DFT results

P4SeS5 (Cm) was studied in PBE+D3(BJ) (remark: doubtful: the cell and its end members may not have kept one structure), where its ΔH<sub>mix</sub> relative to P<sub>2</sub>Se<sub>3</sub> (C2/m) and P<sub>2</sub>S<sub>3</sub> (C2/m) equals 3.168 meV atom⁻¹.